r2SCAN+rVV10 gives C20H24N2O6 (space group P-1, #2) a N 2p electron count per atom (filled states) of 2.9 and a normalized first moment of the occupied N 2p projected density of states about the VBM of -4.17 eV. r2SCAN predicts that Ni9Ga2S2 (space group I-4m2) has a S 3p electron count per atom (filled states) of 4.6 and a S 3p-band center vs. EF (occupied states) of -6.01 eV. r2SCAN gives Mg4Au5Bi (space group P4/mmm) an Au 5d electron count per atom (filled states) of 9.8, an Au 5d-band center vs. EF (occupied states) of -4.94 eV, a Bi 6s electron count per atom (filled states) of 1.9, a Bi 6s-band center vs. EF (occupied states) of -10.99 eV, a Bi 6p electron count per atom (filled states) of 3.3 and a Bi 6p-band center vs. EF (occupied states) of -3.37 eV. r2SCAN gives PdRhO4 (space group P21/c, #14) a Pd 4d electron count per atom (filled states) of 7.9, a Pd 4d-band center vs. EF (occupied states) of -4.54 eV, a Rh 4d electron count per atom (filled states) of 6.9, a Rh 4d-band center vs. EF (occupied states) of -3.71 eV, an O 2p electron count per atom (filled states) of 4.8 and an O 2p-band center vs. EF (occupied states) of -4.32 eV. r2SCAN predicts that ScIrF6 (space group R-3, #148) has a Sc 3d electron count per atom (filled states) of 1.0, a normalized first moment of the occupied Sc 3d projected density of states about the VBM of -5.76 eV, an Ir 5d electron count per atom (filled states) of 6.9, a normalized first moment of the occupied Ir 5d projected density of states about the VBM of -1.73 eV, a F 2p electron count per atom (filled states) of 5.6 and a normalized first moment of the occupied F 2p projected density of states about the VBM of -5.18 eV. r2SCAN gives Sr2InTaO6 (space group P21/c, #14) an In 5s electron count per atom (filled states) of 0.5, a normalized first moment of the occupied In 5s projected density of states about the VBM of -5.13 eV, an In 5p electron count per atom (filled states) of 0.7, a normalized first moment of the occupied In 5p projected density of states about the VBM of -3.13 eV, a Ta 5d electron count per atom (filled states) of 2.4 and a normalized first moment of the occupied Ta 5d projected density of states about the VBM of -3.16 eV. r2SCAN gives BaTb2ZnO5 (space group Pnma, #62) an O 2p electron count per atom (filled states) of 5.1 and a normalized first moment of the occupied O 2p projected density of states about the VBM of -2.06 eV. r2SCAN+rVV10 predicts that RbGdTeSe (space group R3m, #160) has a Rb 4p electron count per atom (filled states) of 6.0, a normalized first moment of the occupied Rb 4p projected density of states about the VBM of -11.01 eV, a Gd 5d electron count per atom (filled states) of 1.8, a Gd 4f electron count per atom (filled states) of 7.1, a normalized first moment of the occupied Gd 4f projected density of states about the VBM of -4.93 eV and a Te 5s electron count per atom (filled states) of 1.7. r2SCAN predicts that V3FeRu4 (space group R-3m, #166) has a V 3d electron count per atom (filled states) of 3.8, a V 3d-band center vs. EF (occupied states) of -2.85 eV, a Fe 3d electron count per atom (filled states) of 6.4, a Fe 3d-band center vs. EF (occupied states) of -3.76 eV, a Ru 4d electron count per atom (filled states) of 7.3 and a Ru 4d-band center vs. EF (occupied states) of -3.43 eV. r2SCAN gives Mg3ZnGa (space group P1, #1) a Zn 3d electron count per atom (filled states) of 10, a Zn 3d-band center vs. EF (occupied states) of -7.60 eV, a Ga 4s electron count per atom (filled states) of 1.7, a Ga 4s-band center vs. EF (occupied states) of -6.28 eV, a Ga 4p electron count per atom (filled states) of 3.5 and a Ga 4p-band center vs. EF (occupied states) of -2.66 eV. r2SCAN+rVV10 gives YAg2Cl5 (space group C2/c, #15) an Ag 4d electron count per atom (filled states) of 9.9, a normalized first moment of the occupied Ag 4d projected density of states about the VBM of -1.82 eV, an Y 4d electron count per atom (filled states) of 1.6, a Cl 3p electron count per atom (filled states) of 5.5 and a normalized first moment of the occupied Cl 3p projected density of states about the VBM of -2.97 eV. r2SCAN gives YMgPt2Ga2 (space group P-3m1) a Ga 4p electron count per atom (filled states) of 2.5 and a Ga 4p-band center vs. EF (occupied states) of -3.32 eV. r2SCAN gives La2Pd12Si7 (space group P-3, #147) a Si 3p electron count per atom (filled states) of 2.8 and a Si 3p-band center vs. EF (occupied states) of -3.96 eV. r2SCAN+rVV10 predicts that Na4NpSb3Te8 (space group R-3m, #166) has a Te 5s electron count per atom (filled states) of 1.8, a normalized first moment of the occupied Te 5s projected density of states about the VBM of -10.79 eV, a Te 5p electron count per atom (filled states) of 4.6 and a normalized first moment of the occupied Te 5p projected density of states about the VBM of -2.21 eV. r2SCAN predicts that Sr2Ir3PtSn4 (space group P-4m2, #115) has a Sn 5p electron count per atom (filled states) of 2.8 and a Sn 5p-band center vs. EF (occupied states) of -3.50 eV. r2SCAN predicts that La2Cu4Ge3As (space group P4mm, #99) has a Ge 4s electron count per atom (filled states) of 1.4, a Ge 4s-band center vs. EF (occupied states) of -9.08 eV, a Ge 4p electron count per atom (filled states) of 3.1, a Ge 4p-band center vs. EF (occupied states) of -3.30 eV, an As 4s electron count per atom (filled states) of 1.6 and an As 4s-band center vs. EF (occupied states) of -11.88 eV.